DFT results

Q: What does r2SCAN+rVV10 give for hexagonal Ca₆PtTe₂ (space group P-62m)?
A: The mean Bader basin volume (Ca) is 17.1 Å³, the mean Bader basin volume (Pt) is 60.6 Å³ and the mean Bader basin volume (Te) is 51.8 Å³.

Task: estimate the r²SCAN result for triclinic Y₆CrGe₂S₁₄ (space group P1).
Answer: electron effective mass 8.10 electron masses